{"formula": "SrGe0.625Si0.375O3", "sg": "C2/c, No. 15", "case": "randomly mixed alloy", "xc": "r²SCAN", "average volume per atom [Å³ per atom]": 15.6}
{"formula": "BaBAsS4(101) slab", "sg": "Pnma, No. 62", "case": "S-terminated, with 2 S beneath", "xc": "r2SCAN+rVV10", "specific surface energy [J m⁻²]": 0.25}
{"formula": "Ga4SbAs3", "sg": "P-43m", "case": "Mg on Ga's site", "xc": "HSE", "acceptor level (0/−1) above Ev [eV]": 0.03, "acceptor level (0/−1) below Ec [eV]": 0.81}
{"formula": "Tb3ONSe2", "sg": "C2/m, No. 12", "case": "Mg atom occupying a Tb lattice site, 4i position, fractional coordinates 0.19, 0, 0.68", "xc": "r2SCAN with HSE06 band edges", "remark": "further charges may be stable", "luminescence band width at room temperature for capture of an electron by the defect with charge 0 [eV]": 0.42}
{"formula": "CdAlAsSe", "sg": "R3m, No. 160", "case": "Li atom occupying a Cd lattice site", "xc": "r2SCAN+rVV10 with HSE06 band edges", "remark": "further charges may be stable", "E_ZPL (electron capture, initial charge 0) [eV]": 1.55, "Franck–Condon shift for electron capture at charge 0 [eV]": 0.55, "mean energy of the phonons coupled to electron capture by a center of charge 0 [meV]": 29, "lower bound on the Huang–Rhys factor S for electron capture in charge state 0": 19.1, "classical barrier for nonradiative electron capture in the 0 charge state [eV]": 0.44, "Eem (radiative e⁻ capture, initial charge 0) [eV]": 0.99}
{"formula": "monoclinic HfO2", "sg": "P21/c", "case": "Nb on Hf's site next to interstitial F", "xc": "PBE0", "remark": "Nb_Hf–F_i can rearrange into a lower defect; the host may rearrange around F_i(0); F_i can rearrange into a lower defect", "binding energy Eb (Nb_Hf[+1] + F_i[0] ⇌ (Nb_Hf-F_i)[+1], positive means attraction) [eV]": 0.05}
{"formula": "brannerite-type ZnV2O6", "sg": "C2/m", "case": "Zn on V's site", "xc": "HSE", "donor level (+1/0) above Ev [eV]": 0.30, "donor level (+1/0) below Ec [eV]": 3.52}
{"formula": "Pb2(SO4)F2", "sg": "C2/c, No. 15", "case": "F vacancy, optimal growth conditions for forming the defect", "xc": "r2SCAN with HSE06 band edges", "remark": "further charges may be stable", "formation energy ΔEf with the Fermi level at the center of the bandgap [eV]": 0.81}
{"formula": "Bi2Ge3Te6", "sg": "R3m", "measured": "Bi2Ge3Te6 (R-3m): formation enthalpy = -234 kJ/mol", "xc": "r2SCAN+rVV10", "formation energy [eV per atom]": -0.11}
{"formula": "La10Se19", "sg": "P4_2/n, No. 86", "case": "Br atom occupying a Se lattice site, 2a site (0.25, 0.25, 0.25), most favorable growth conditions for the defect", "xc": "r2SCAN+rVV10 with HSE06 band edges", "formation energy at the VBM for charge state +1 [eV]": -0.38, "formation energy at the VBM for charge state 0 [eV]": 0.66}
{"formula": "ordered Mg0.5Hg0.25Zn0.25S", "sg": "I-42m, No. 121", "case": "Zn on the Hg site, optimal growth conditions for forming the defect", "xc": "r2SCAN with HSE06 band edges", "formation energy at the VBM for charge state +2 [eV]": 0.62, "formation energy at the VBM for charge state 0 [eV]": 0.09}
{"formula": "LiBr", "case": "cation–anion Schottky pair, rock-salt", "xc": "HSE", "formation energy for non-interacting defects with full formal charges [eV]": 1.06}